First-principles data

Calculations on Se (selenium) (Pbam, orthorhombic) with PBEsol (remark: doubtful: it includes the strain energy of another functional's geometry) yield a relative total energy (P3121 phase taken as zero) of 93.62 meV/atom.